First-principles data

We ran r²SCAN on LiMgZrTaN4 (C2) and found that its mass density is 6.87 g/cm^3, its energy above the convex hull of competing phases is 18 meV per atom and its E_coh is 5.95 eV/atom.
We ran r2SCAN+rVV10 on RaPb2TeSe2 (P-3m1) and found that its average volume per atom is 34.0 Å^3/atom.
When interstitial He (He_i) in calcium magnesium nitride CaMg5N4 (P63/mmc) is calculated with r²SCAN, the He binding energy (one added atom) is -0.85 eV, the effective volume of one added helium atom is 2.1 Å3 and the change in the cell's net magnetic moment due to a single helium interstitial is 0.00 Bohr magnetons.
We ran r²SCAN on C15 YbNi2 and found that its total magnetic moment per atom is 0.00 μB per atom.